Simulation summary

C$_{10}$H$_{6}$N$_{2}$S$_{3}$ (No. 4)
functional: r²SCAN+rVV10
number of 3p electrons per sulfur atom in filled states: 3.9
sulfur 3p band centre (filled states only, valence band top at zero): -3.40 eV

Zr$_{6}$SnBi (No. 38)
functional: r2SCAN
number of 4d electrons per zirconium atom in filled states: 3.2
DOS-weighted average of E − E$_{F}$ over occupied Zr 4d states: -1.40 eV
number of 5s electrons per tin atom in filled states: 1.3
DOS-weighted average of E − E$_{F}$ over occupied Sn 5s states: -8.09 eV
number of 5p electrons per tin atom in filled states: 3.1
DOS-weighted average of E − E$_{F}$ over occupied Sn 5p states: -2.83 eV

Tl$_{2}$CuAuCl$_{6}$ (No. 139)
functional: r²SCAN+rVV10
number of 6s electrons per thallium atom in filled states: 2.0
thallium 6s band centre (filled states only, valence band top at zero): -4.23 eV
number of 6p electrons per thallium atom in filled states: 0.7
number of 3d electrons per copper atom in filled states: 9.5
copper 3d band centre (filled states only, valence band top at zero): -2.02 eV
number of 5d electrons per gold atom in filled states: 9.2

NH$_{4}$NiWSe$_{4}$ (No. 1)
functional: r²SCAN+rVV10
number of 5d electrons per tungsten atom in filled states: 4.5
tungsten 5d band centre (filled states only, valence band top at zero): -3.32 eV
number of 4p electrons per selenium atom in filled states: 4.5
selenium 4p band centre (filled states only, valence band top at zero): -3.10 eV

KAgPO4 (No. 33)
functional: r2SCAN
number of 2p electrons per oxygen atom in filled states: 5.0
oxygen 2p band centre (filled states only, valence band top at zero): -3.25 eV

Pd$_{6}$AuSn (No. 12)
functional: r2SCAN
number of 4d electrons per palladium atom in filled states: 9.4
DOS-weighted average of E − E$_{F}$ over occupied Pd 4d states: -2.44 eV
number of 5d electrons per gold atom in filled states: 9.7
DOS-weighted average of E − E$_{F}$ over occupied Au 5d states: -4.05 eV
number of 5s electrons per tin atom in filled states: 1.3
DOS-weighted average of E − E$_{F}$ over occupied Sn 5s states: -8.23 eV

Y$_{2}$NiTe (No. 63)
functional: r2SCAN
number of 4d electrons per yttrium atom in filled states: 2.1
DOS-weighted average of E − E$_{F}$ over occupied Y 4d states: -2.22 eV
number of 3d electrons per nickel atom in filled states: 8.9
DOS-weighted average of E − E$_{F}$ over occupied Ni 3d states: -1.77 eV
number of 5s electrons per tellurium atom in filled states: 1.7
DOS-weighted average of E − E$_{F}$ over occupied Te 5s states: -12.18 eV

SrCuGa$_{2}$Si (No. 44)
functional: r2SCAN
number of 3p electrons per silicon atom in filled states: 3.3
DOS-weighted average of E − E$_{F}$ over occupied Si 3p states: -3.24 eV

La$_{5}$Pb$_{3}$ (No. 193)
functional: r2SCAN
number of 5d electrons per lanthanum atom in filled states: 2.0
DOS-weighted average of E − E$_{F}$ over occupied La 5d states: -1.33 eV
number of 4f electrons per lanthanum atom in filled states: 0.1
DOS-weighted average of E − E$_{F}$ over occupied La 4f states: -1.03 eV
number of 6s electrons per lead atom in filled states: 1.5
DOS-weighted average of E − E$_{F}$ over occupied Pb 6s states: -8.27 eV

Sc$_{3}$Rh$_{2}$Ge$_{4}$ (No. 12)
functional: r2SCAN
number of 4p electrons per germanium atom in filled states: 3.0
DOS-weighted average of E − E$_{F}$ over occupied Ge 4p states: -3.54 eV

LaNiCuGa$_{2}$ (No. 129)
functional: r2SCAN
number of 5d electrons per lanthanum atom in filled states: 2.2
DOS-weighted average of E − E$_{F}$ over occupied La 5d states: -2.52 eV
number of 4f electrons per lanthanum atom in filled states: 0.2
DOS-weighted average of E − E$_{F}$ over occupied La 4f states: -1.70 eV
number of 3d electrons per nickel atom in filled states: 8.9
DOS-weighted average of E − E$_{F}$ over occupied Ni 3d states: -1.86 eV

C$_{10}$H$_{26}$Co$_{3}$N$_{4}$O$_{20}$P$_{4}$ (No. 2)
functional: r²SCAN+U+rVV10
number of 2p electrons per carbon atom in filled states: 2.8
carbon 2p band centre (filled states only, valence band top at zero): -5.48 eV
number of 3p electrons per phosphorus atom in filled states: 1.3
phosphorus 3p band centre (filled states only, valence band top at zero): -5.93 eV
number of 2p electrons per oxygen atom in filled states: 5.0
oxygen 2p band centre (filled states only, valence band top at zero): -4.12 eV

PdAuGa$_{4}$ (No. 141)
functional: r2SCAN
number of 4p electrons per gallium atom in filled states: 2.0
DOS-weighted average of E − E$_{F}$ over occupied Ga 4p states: -3.75 eV

CaAgGaF$_{6}$ (No. 163)
functional: r2SCAN
number of 2p electrons per fluorine atom in filled states: 5.7
fluorine 2p band centre (filled states only, valence band top at zero): -3.90 eV

K$_{3}$Sc$_{3}$NpTe$_{8}$ (No. 166)
functional: r²SCAN+rVV10
number of 3p electrons per potassium atom in filled states: 6.0
potassium 3p band centre (filled states only, valence band top at zero): -14.03 eV
number of 3d electrons per scandium atom in filled states: 1.6
number of 6d electrons per neptunium atom in filled states: 2.4
number of 5f electrons per neptunium atom in filled states: 4.0
neptunium 5f band centre (filled states only, valence band top at zero): -1.00 eV

CaO2 (I4/mmm)
functional: r2SCAN
number of 2p electrons per oxygen atom in filled states: 4.7
oxygen 2p band centre (filled states only, valence band top at zero): -3.29 eV

RbGe3TaO9 (P-6c2)
functional: r2SCAN
number of 5d electrons per tantalum atom in filled states: 2.3
tantalum 5d band centre (filled states only, valence band top at zero): -3.50 eV
number of 2p electrons per oxygen atom in filled states: 5.0
oxygen 2p band centre (filled states only, valence band top at zero): -2.21 eV

Y2RuGe2 (C2/m)
functional: r2SCAN
number of 4d electrons per yttrium atom in filled states: 2.0
DOS-weighted average of E − E$_{F}$ over occupied Y 4d states: -2.31 eV
number of 4d electrons per ruthenium atom in filled states: 7.5
DOS-weighted average of E − E$_{F}$ over occupied Ru 4d states: -2.29 eV
number of 4s electrons per germanium atom in filled states: 1.3
DOS-weighted average of E − E$_{F}$ over occupied Ge 4s states: -9.00 eV

Ce2NpZrN6 (P21/c)
functional: r2SCAN
number of 5d electrons per cerium atom in filled states: 1.7
cerium 5d band centre (filled states only, valence band top at zero): -2.75 eV
number of 4f electrons per cerium atom in filled states: 0.9
cerium 4f band centre (filled states only, valence band top at zero): -1.28 eV
number of 6d electrons per neptunium atom in filled states: 1.8
neptunium 6d band centre (filled states only, valence band top at zero): -3.14 eV

Sc2MoInC (P4/mmm)
functional: r2SCAN
number of 5p electrons per indium atom in filled states: 2.6
DOS-weighted average of E − E$_{F}$ over occupied In 5p states: -2.02 eV
number of 2p electrons per carbon atom in filled states: 3.3
DOS-weighted average of E − E$_{F}$ over occupied C 2p states: -3.35 eV

MgIn2Ga (P4/mmm)
functional: r2SCAN
number of 5s electrons per indium atom in filled states: 1.3
DOS-weighted average of E − E$_{F}$ over occupied In 5s states: -5.12 eV
number of 5p electrons per indium atom in filled states: 2.1
DOS-weighted average of E − E$_{F}$ over occupied In 5p states: -3.67 eV
number of 4s electrons per gallium atom in filled states: 1.4
DOS-weighted average of E − E$_{F}$ over occupied Ga 4s states: -5.31 eV

VNi$_{4}$Ir (No. 12)
functional: r2SCAN
number of 3d electrons per vanadium atom in filled states: 3.9
DOS-weighted average of E − E$_{F}$ over occupied V 3d states: -2.67 eV
number of 3d electrons per nickel atom in filled states: 8.8
DOS-weighted average of E − E$_{F}$ over occupied Ni 3d states: -2.26 eV
number of 5d electrons per iridium atom in filled states: 8.0
DOS-weighted average of E − E$_{F}$ over occupied Ir 5d states: -4.04 eV

CaRuRhB$_{2}$ (No. 119)
functional: r2SCAN
number of 4d electrons per ruthenium atom in filled states: 7.4
DOS-weighted average of E − E$_{F}$ over occupied Ru 4d states: -2.92 eV
number of 4d electrons per rhodium atom in filled states: 8.2
DOS-weighted average of E − E$_{F}$ over occupied Rh 4d states: -3.51 eV
number of 2p electrons per boron atom in filled states: 2.4
DOS-weighted average of E − E$_{F}$ over occupied B 2p states: -3.71 eV

Sr2Rh5Cu12 (R-3m)
functional: r2SCAN
number of 4d electrons per rhodium atom in filled states: 8.5
DOS-weighted average of E − E$_{F}$ over occupied Rh 4d states: -2.57 eV
number of 3d electrons per copper atom in filled states: 9.8
DOS-weighted average of E − E$_{F}$ over occupied Cu 3d states: -2.74 eV